At the SevenNet-0 (machine-learned potential) level, SnRuSr2O6 (P4/mmm) shows a lowest zone-center optical phonon frequency (negative if imaginary) of 47.98 cm^-1. At the PET-OMat-S (machine-learned potential) level, a free-standing 2D crystal of SnHfSe4 shows a lowest zone-center optical phonon frequency (negative if imaginary) of 27.01 cm^-1. At the PET-OMat-S (machine-learned potential) level, CuAgNi4Sb2 (Pm) shows a lowest zone-center optical phonon frequency (negative if imaginary) of 58.10 cm^-1. According to SevenNet-l3i5 (machine-learned potential), Al2Sc5N7 (C2/m) has a lowest zone-center optical phonon frequency (negative if imaginary) of -152.8 cm^-1.